Computed values

monoclinic ZnCd3STe3 in Cm / PBEsol+D3 / formation energy from the elements: -0.4 eV/atom
cadmium germanium phosphide chalcopyrite / TM / formation energy from the elements: 0.0 eV/atom; vs measured: formation enthalpy -97.2 kJ/mol
tetragonal BeHg2MgTe4 in I-4 / DFT-LDA (remark: doubtful: it includes the strain energy of another functional's geometry) / formation energy from the elements: -0.4 eV/atom
rhombohedral MgZn2In2O6 in R3m / DFT-LDA (remark: doubtful: it includes the strain energy of another functional's geometry) / formation energy from the elements: -1.8 eV/atom
monoclinic Sr2MgAl3 in Cm / DFT (PBEsol) / formation energy from the elements: -0.2 eV/atom
monoclinic Ti2HgI2Br2 in C2/m / DFT-LDA / formation energy from the elements: -1.1 eV/atom
tetragonal Al4NP2As in P-4m2 / PET-MAD-S 1.6 (machine-learned potential) / formation energy from the elements: -0.7 eV/atom
rhombohedral Zr2Ir3In2 in R-3m / DFT (r2SCAN) / formation energy from the elements: -0.7 eV/atom
tetragonal MgCdZn2O4 in P-42m / SevenNet-0 (machine-learned potential) / formation energy from the elements: -1.6 eV/atom
In5P4Sb in I-4 / PET-MAD-S 1.6 (machine-learned potential) / formation energy from the elements: -0.3 eV/atom
trigonal TiMo2CN2 in P3m1 / DFT (r2SCAN) / formation energy from the elements: -0.7 eV/atom
orthorhombic La2PdIrMg4 in Amm2 / BEEF-vdW / formation energy from the elements: -0.5 eV/atom